Simulation summary

With spin-polarised G0W0@r²SCAN, we obtain for FeSbO4 (Cmmm) (start: r²SCAN) an energy of the lowest unoccupied d state above the CBM (G0W0 from r2SCAN) of 0.00 eV.